Ca2HgO2Cl2 [C2/m] by DFT (PBEsol) → formation energy -2.13 eV per atom
BaSrSnTe3 [C2/m] by DFT (PBEsol) → formation energy -1.23 eV per atom
Ga3PSb2 [I-4m2], at 1.5 GPa by DFT (PBEsol) (remark: without LO-TO splitting) → maximum zone-center phonon frequency (no LO-TO splitting) 324 cm-1
Hf2ZrN [Immm] by DFT (PBEsol) → lowest Γ-point phonon frequency excluding acoustic modes (imaginary reported as negative) 116.7 cm-1
Ba2ZnPb [Fm-3m] by HSE12+SOC → atomic volume 37.5 Å³/atom
Cs2Rb3AgO2Te [Pmm2] by GAM (remark: doubtful) → directional harmonic mean hole mass ⟨1/mh*⟩⁻¹ 1.992 m_e
Pb2HgSTe2 [Imm2] by DFT (PBEsol) → lowest Γ-point phonon frequency excluding acoustic modes (imaginary reported as negative) -26.30 cm-1
Ca2AgSi [Fm-3m] by hybrid DFT (HSE06) → calculated Eg 0.00 eV
Ga2AlPSb2 [I-4m2] by DFT (PBEsol) → ρ 5.932 g cm⁻³, avg. NN distance rNN 2.694 angstrom, lattice parameter a 5.252 angstrom, cell parameter along the c axis 8.949 angstrom, average distance from the P site to its 6 nearest neighbors 2.753 angstrom
NbPd2 [I4/mmm] by vdW-DF → atomic volume 16.8 Å³/atom
MgBe2Se3 [Cc] by DFT (r2SCAN) → mean Se–neighbor distance (2 nearest neighbors) 2.255 angstrom
TaNb3Se2 [P4mm] by optB88-vdW → DOS near EF (about ±0.4 eV) 0.593 states/eV per atom
CsRb3Se2 [P-4m2] by DFT (r2SCAN) (remark: without LO-TO splitting) → maximum zone-center phonon frequency (no LO-TO splitting) 108 cm-1
TaNi2Si2 [I4/mmm] by DFT (PBEsol) → DOS near EF (about ±0.2 eV) 0.498 states/eV per atom
Hf3VC2Si2 [P3m1] by DFT (r2SCAN) → magnetization M 0.09 μB per atom
La2PdGa [P4/mmm] by DFT (r2SCAN) → atomic volume 25.8 Å³/atom